methylated amorphous SiO2 (a model of SiOCH), with 2.8 Si-CH3 and 1.4 OH per nm², bis(ethylcyclopentadienyl)ruthenium adsorbed on a full inhibitor layer of (dimethylamino)dimethyl(3,3,3-trifluoropropyl)silane (bound by SiMe2(C2H4CF3)(NMe2) + H* → SiC5H10F3* + C2H7N; 0.7 per nm²), 1.45 nm² cell, gas at 10 Pa
functional: transition-state theory on HSE06-D3(BJ)//r2SCAN+rVV10
remark: not checked against measurements; one patch of a glass that a learned potential made; the slab may have a lower form; with estimated vibrations
log10 of the equilibrium fractional coverage by the intact molecule, ignoring reactions (250 °C): -7.5

β-Si3N4(0001) surface with OH and NH densities of 6.0 and 6.0 nm⁻², respectively, H2O adsorbed on a full inhibitor layer of (dimethylamino)trimethylsilane (bound by SiMe3(NMe2) + H* → SiC3H9* + C2H7N; 2.0 per nm²), at a gas pressure of 10 Pa, in a 1.50 nm² simulation cell
functional: transition-state theory on r2SCAN+rVV10
remark: this method missed its lab check on layers' densities and losses; the slab has a lower form
log10 of the equilibrium fractional coverage by the intact molecule, ignoring reactions (250 °C): -7.9